First-principles data

[HSE06 hybrid DFT] RbCl2F in P4/mmm, neutral F vacancy, 32-atom cell: max. displacement of host atoms = 0.728 Å
[rev-vdW-DF2] monoclinic W2S2SeTe in Cm, 2D slab, 1 layer thick: average electron effective mass = 0.45 m₀
[r2SCAN+SOC] monoclinic Ti5Te8 in C2/m, neutral V_Te defect (site 2 of 3), supercell of 26 atoms: electronic DOS in a window of about ±0.4 eV centered on the Fermi energy = 0.856 states/eV per atom
[DFT (PBEsol)] tetragonal TiIr2Ga in P4/mmm, Al_Ga defect, 1 of 8 replaced: electronic DOS in a window of about ±0.4 eV centered on the Fermi energy = 0.518 states/eV per atom